DFT results

Si2GeO6 (C222) by PBE (remark: doubtful: it includes the strain energy of another functional's geometry) -> mixing energy relative to SiO<sub>2</sub> and GeO<sub>2</sub> in the P6222 structure 5.526 meV atom⁻¹